indium bismuthide [Immm, no. 71] | r2SCAN+rVV10 | plasma energy: 7.80 eV | rms Fermi velocity ⟨v_F²⟩^(1/2): 12.9 ×10⁵ m/s | electrical resistivity times electron MFP: 11.0 ×10⁻¹⁶ Ω m² | lowest free-carrier plasma energy: 7.47 eV | plasma frequency along the direction where it is highest: 8.15 eV | ρλ product along the best axis: 10.3 ×10⁻¹⁶ Ω m²
CoFeZr₂ [P4/mmm, no. 123] | DFT (r2SCAN) | plasma energy: 4.86 eV | rms Fermi velocity ⟨v_F²⟩^(1/2): 5.47 ×10⁵ m/s | electrical resistivity times electron MFP: 11.9 ×10⁻¹⁶ Ω m² | lowest free-carrier plasma energy: 4.72 eV | plasma frequency along the direction where it is highest: 4.94 eV | ρλ product along the best axis: 11.4 ×10⁻¹⁶ Ω m²
GdYPBr2 [P3m1] | r2SCAN+rVV10 | plasma energy: 2.71 eV | rms Fermi velocity ⟨v_F²⟩^(1/2): 5.70 ×10⁵ m/s | electrical resistivity times electron MFP: 39.5 ×10⁻¹⁶ Ω m² | lowest free-carrier plasma energy: 0.48 eV | plasma frequency along the direction where it is highest: 3.30 eV | ρλ product along the best axis: 26.6 ×10⁻¹⁶ Ω m²
strontium subnitride [P3̄m1, no. 164] | r2SCAN+rVV10 | plasma energy: 2.66 eV | rms Fermi velocity ⟨v_F²⟩^(1/2): 5.33 ×10⁵ m/s | electrical resistivity times electron MFP: 37.0 ×10⁻¹⁶ Ω m² | lowest free-carrier plasma energy: 1.03 eV | plasma frequency along the direction where it is highest: 3.18 eV | ρλ product along the best axis: 25.9 ×10⁻¹⁶ Ω m²
GaPd₂Sr₂ [C2/c, no. 15] | DFT (r2SCAN) | plasma energy: 2.51 eV | rms Fermi velocity ⟨v_F²⟩^(1/2): 5.06 ×10⁵ m/s | electrical resistivity times electron MFP: 42.3 ×10⁻¹⁶ Ω m² | lowest free-carrier plasma energy: 1.86 eV | plasma frequency along the direction where it is highest: 3.40 eV | ρλ product along the best axis: 25.0 ×10⁻¹⁶ Ω m²
PdTe₂Se₂ [C2/m, no. 12] | r2SCAN+rVV10 | plasma energy: 3.07 eV | rms Fermi velocity ⟨v_F²⟩^(1/2): 5.18 ×10⁵ m/s | electrical resistivity times electron MFP: 28.8 ×10⁻¹⁶ Ω m² | lowest free-carrier plasma energy: 2.60 eV | plasma frequency along the direction where it is highest: 3.49 eV | ρλ product along the best axis: 21.7 ×10⁻¹⁶ Ω m²
Mo₂TaTe₆ [C2/m, no. 12] | r2SCAN+rVV10 | plasma energy: 0.95 eV | rms Fermi velocity ⟨v_F²⟩^(1/2): 2.04 ×10⁵ m/s | electrical resistivity times electron MFP: 118 ×10⁻¹⁶ Ω m² | lowest free-carrier plasma energy: 0.60 eV | plasma frequency along the direction where it is highest: 1.16 eV | ρλ product along the best axis: 82.1 ×10⁻¹⁶ Ω m²
Sc6WTe2 [P-62m] | DFT (r2SCAN) | plasma energy: 1.97 eV | rms Fermi velocity ⟨v_F²⟩^(1/2): 2.03 ×10⁵ m/s | electrical resistivity times electron MFP: 28.2 ×10⁻¹⁶ Ω m² | lowest free-carrier plasma energy: 1.85 eV | plasma frequency along the direction where it is highest: 2.17 eV | ρλ product along the best axis: 22.7 ×10⁻¹⁶ Ω m²
Sc₃S₄ [C2/m, no. 12] | DFT (r2SCAN) | plasma energy: 2.13 eV | rms Fermi velocity ⟨v_F²⟩^(1/2): 3.03 ×10⁵ m/s | electrical resistivity times electron MFP: 35.3 ×10⁻¹⁶ Ω m² | lowest free-carrier plasma energy: 0.94 eV | plasma frequency along the direction where it is highest: 2.85 eV | ρλ product along the best axis: 19.7 ×10⁻¹⁶ Ω m²
In₃Ni₂La₃ [C2/m, no. 12] | DFT (r2SCAN) | plasma energy: 2.03 eV | rms Fermi velocity ⟨v_F²⟩^(1/2): 2.62 ×10⁵ m/s | electrical resistivity times electron MFP: 34.8 ×10⁻¹⁶ Ω m² | lowest free-carrier plasma energy: 1.64 eV | plasma frequency along the direction where it is highest: 2.20 eV | ρλ product along the best axis: 28.9 ×10⁻¹⁶ Ω m²
ScLa₂Te₂S₂ [I4/mmm, no. 139] | r2SCAN+rVV10 | plasma energy: 2.51 eV | rms Fermi velocity ⟨v_F²⟩^(1/2): 3.46 ×10⁵ m/s | electrical resistivity times electron MFP: 27.6 ×10⁻¹⁶ Ω m² | lowest free-carrier plasma energy: 2.23 eV | plasma frequency along the direction where it is highest: 2.64 eV | ρλ product along the best axis: 25.7 ×10⁻¹⁶ Ω m²
Pd15AgBi4 [P4/mmm] | DFT (r2SCAN) | plasma energy: 2.27 eV | rms Fermi velocity ⟨v_F²⟩^(1/2): 3.41 ×10⁵ m/s | electrical resistivity times electron MFP: 36.2 ×10⁻¹⁶ Ω m² | lowest free-carrier plasma energy: 1.72 eV | plasma frequency along the direction where it is highest: 2.50 eV | ρλ product along the best axis: 30.1 ×10⁻¹⁶ Ω m²
HfGe [Fm3̄m, no. 225] | DFT (r2SCAN) | plasma energy: 3.29 eV | rms Fermi velocity ⟨v_F²⟩^(1/2): 6.20 ×10⁵ m/s | electrical resistivity times electron MFP: 29.7 ×10⁻¹⁶ Ω m²
Rh₃Fe [Cmmm, no. 65] | DFT (r2SCAN) | plasma energy: 6.02 eV | rms Fermi velocity ⟨v_F²⟩^(1/2): 4.38 ×10⁵ m/s | electrical resistivity times electron MFP: 6.71 ×10⁻¹⁶ Ω m² | lowest free-carrier plasma energy: 5.14 eV | plasma frequency along the direction where it is highest: 7.29 eV | ρλ product along the best axis: 4.94 ×10⁻¹⁶ Ω m²
Ga₂Mg [P6₃/mmc, no. 194] | DFT (r2SCAN) | plasma energy: 5.01 eV | rms Fermi velocity ⟨v_F²⟩^(1/2): 8.71 ×10⁵ m/s | electrical resistivity times electron MFP: 17.7 ×10⁻¹⁶ Ω m² | lowest free-carrier plasma energy: 4.29 eV | plasma frequency along the direction where it is highest: 5.33 eV | ρλ product along the best axis: 15.7 ×10⁻¹⁶ Ω m²
YScAu6 [Pmm2] | DFT (r2SCAN) | plasma energy: 4.57 eV | rms Fermi velocity ⟨v_F²⟩^(1/2): 6.49 ×10⁵ m/s | electrical resistivity times electron MFP: 16.3 ×10⁻¹⁶ Ω m² | lowest free-carrier plasma energy: 4.12 eV | plasma frequency along the direction where it is highest: 4.87 eV | ρλ product along the best axis: 14.6 ×10⁻¹⁶ Ω m²
RhRu₃Ti₄ [Pmmm, no. 47] | DFT (r2SCAN) | plasma energy: 4.11 eV | rms Fermi velocity ⟨v_F²⟩^(1/2): 5.07 ×10⁵ m/s | electrical resistivity times electron MFP: 15.3 ×10⁻¹⁶ Ω m² | lowest free-carrier plasma energy: 3.37 eV | plasma frequency along the direction where it is highest: 4.63 eV | ρλ product along the best axis: 11.6 ×10⁻¹⁶ Ω m²
Al₅GaTi₆ [P2/m, no. 10] | DFT (r2SCAN) | plasma energy: 3.54 eV | rms Fermi velocity ⟨v_F²⟩^(1/2): 3.71 ×10⁵ m/s | electrical resistivity times electron MFP: 15.6 ×10⁻¹⁶ Ω m² | lowest free-carrier plasma energy: 3.36 eV | plasma frequency along the direction where it is highest: 3.76 eV | ρλ product along the best axis: 13.6 ×10⁻¹⁶ Ω m²
Al₂Pt₃Ti₃ [P6₃/mcm, no. 193] | DFT (r2SCAN) | plasma energy: 2.72 eV | rms Fermi velocity ⟨v_F²⟩^(1/2): 3.10 ×10⁵ m/s | electrical resistivity times electron MFP: 24.0 ×10⁻¹⁶ Ω m² | lowest free-carrier plasma energy: 2.67 eV | plasma frequency along the direction where it is highest: 2.81 eV | ρλ product along the best axis: 16.0 ×10⁻¹⁶ Ω m²
AlIr₅Nb₄ [P4/mmm, no. 123] | DFT (r2SCAN) | plasma energy: 6.59 eV | rms Fermi velocity ⟨v_F²⟩^(1/2): 6.24 ×10⁵ m/s | electrical resistivity times electron MFP: 7.69 ×10⁻¹⁶ Ω m² | lowest free-carrier plasma energy: 5.40 eV | plasma frequency along the direction where it is highest: 7.11 eV | ρλ product along the best axis: 6.37 ×10⁻¹⁶ Ω m²
CsCePdS3 [P21/m] | r2SCAN+rVV10 | plasma energy: 1.38 eV | rms Fermi velocity ⟨v_F²⟩^(1/2): 3.02 ×10⁵ m/s | electrical resistivity times electron MFP: 78.2 ×10⁻¹⁶ Ω m² | lowest free-carrier plasma energy: 0.10 eV | plasma frequency along the direction where it is highest: 2.35 eV | ρλ product along the best axis: 26.9 ×10⁻¹⁶ Ω m²
RuMgSi [P4/nmm, no. 129] | DFT (r2SCAN) | plasma energy: 3.34 eV | rms Fermi velocity ⟨v_F²⟩^(1/2): 4.19 ×10⁵ m/s | electrical resistivity times electron MFP: 20.9 ×10⁻¹⁶ Ω m² | lowest free-carrier plasma energy: 2.00 eV | plasma frequency along the direction where it is highest: 3.84 eV | ρλ product along the best axis: 16.4 ×10⁻¹⁶ Ω m²
Al₃Pd₂Ca [P6/mmm, no. 191] | DFT (r2SCAN) | plasma energy: 4.20 eV | rms Fermi velocity ⟨v_F²⟩^(1/2): 5.71 ×10⁵ m/s | electrical resistivity times electron MFP: 17.9 ×10⁻¹⁶ Ω m² | lowest free-carrier plasma energy: 3.49 eV | plasma frequency along the direction where it is highest: 5.36 eV | ρλ product along the best axis: 12.9 ×10⁻¹⁶ Ω m²
Sn₄AgPd₃Ca₂ [P4̄m2, no. 115] | DFT (r2SCAN) | plasma energy: 5.23 eV | rms Fermi velocity ⟨v_F²⟩^(1/2): 7.25 ×10⁵ m/s | electrical resistivity times electron MFP: 13.4 ×10⁻¹⁶ Ω m² | lowest free-carrier plasma energy: 4.11 eV | plasma frequency along the direction where it is highest: 5.71 eV | ρλ product along the best axis: 11.0 ×10⁻¹⁶ Ω m²
Bi₄Sn₄Ba₃ [Immm, no. 71] | r2SCAN+rVV10 | plasma energy: 2.92 eV | rms Fermi velocity ⟨v_F²⟩^(1/2): 5.68 ×10⁵ m/s | electrical resistivity times electron MFP: 35.0 ×10⁻¹⁶ Ω m² | lowest free-carrier plasma energy: 2.27 eV | plasma frequency along the direction where it is highest: 3.85 eV | ρλ product along the best axis: 21.9 ×10⁻¹⁶ Ω m²
Zn₄Mg₉Sc₁₁ [Cmmm, no. 65] | DFT (r2SCAN) | plasma energy: 2.47 eV | rms Fermi velocity ⟨v_F²⟩^(1/2): 2.51 ×10⁵ m/s | electrical resistivity times electron MFP: 22.3 ×10⁻¹⁶ Ω m² | lowest free-carrier plasma energy: 1.96 eV | plasma frequency along the direction where it is highest: 3.19 eV | ρλ product along the best axis: 14.1 ×10⁻¹⁶ Ω m²
Ga₂AgCa [Pnma, no. 62] | DFT (r2SCAN) | plasma energy: 3.88 eV | rms Fermi velocity ⟨v_F²⟩^(1/2): 5.84 ×10⁵ m/s | electrical resistivity times electron MFP: 20.3 ×10⁻¹⁶ Ω m² | lowest free-carrier plasma energy: 3.07 eV | plasma frequency along the direction where it is highest: 5.01 eV | ρλ product along the best axis: 12.0 ×10⁻¹⁶ Ω m²
W₂U₂C₃ [C2/m, no. 12] | DFT (r2SCAN) | plasma energy: 1.96 eV | rms Fermi velocity ⟨v_F²⟩^(1/2): 1.60 ×10⁵ m/s | electrical resistivity times electron MFP: 22.4 ×10⁻¹⁶ Ω m² | lowest free-carrier plasma energy: 1.60 eV | plasma frequency along the direction where it is highest: 2.14 eV | ρλ product along the best axis: 19.2 ×10⁻¹⁶ Ω m²
Sc₄AsP₂S [P2/m, no. 10] | DFT (r2SCAN) | plasma energy: 3.99 eV | rms Fermi velocity ⟨v_F²⟩^(1/2): 7.14 ×10⁵ m/s | electrical resistivity times electron MFP: 22.2 ×10⁻¹⁶ Ω m² | lowest free-carrier plasma energy: 3.93 eV | plasma frequency along the direction where it is highest: 4.03 eV | ρλ product along the best axis: 21.8 ×10⁻¹⁶ Ω m²
ZnNbZr₂ [P4/mmm, no. 123] | DFT (r2SCAN) | plasma energy: 5.12 eV | rms Fermi velocity ⟨v_F²⟩^(1/2): 4.29 ×10⁵ m/s | electrical resistivity times electron MFP: 8.59 ×10⁻¹⁶ Ω m² | lowest free-carrier plasma energy: 4.06 eV | plasma frequency along the direction where it is highest: 5.57 eV | ρλ product along the best axis: 7.30 ×10⁻¹⁶ Ω m²
Ba₆PI₃Br₂ [C2/m, no. 12] | r2SCAN+rVV10 | plasma energy: 2.85 eV | rms Fermi velocity ⟨v_F²⟩^(1/2): 4.96 ×10⁵ m/s | electrical resistivity times electron MFP: 31.6 ×10⁻¹⁶ Ω m² | lowest free-carrier plasma energy: 2.68 eV | plasma frequency along the direction where it is highest: 2.99 eV | ρλ product along the best axis: 29.5 ×10⁻¹⁶ Ω m²
Zn₈RhY₃ [R3m, no. 160] | DFT (r2SCAN) | plasma energy: 2.72 eV | rms Fermi velocity ⟨v_F²⟩^(1/2): 3.44 ×10⁵ m/s | electrical resistivity times electron MFP: 24.9 ×10⁻¹⁶ Ω m² | lowest free-carrier plasma energy: 1.76 eV | plasma frequency along the direction where it is highest: 3.10 eV | ρλ product along the best axis: 19.7 ×10⁻¹⁶ Ω m²